Calculated properties

compound	space group	method	θD^el [K]
tetragonal Ag1 Au1 Ca2	P4/mmm	PBEsol	205.5